Computed values

We ran PBEsol ΔSCF on r2SCAN+rVV10 geometries on a surface Al atom (bonded to 5 O, and to N of the adsorbate; 1.6 Å below the adsorbate-free surface's top heavy atom) beside intact adsorbed aniline on hydroxylated α-Al2O3(1-102), with 4.1 terminal OH and 4.1 bridging OH per nm² (coverage 0.82 per nm²) and found that its binding energy offset of the aluminum 2p3/2 photoemission peak from the substrate's own peak is 0.04 eV.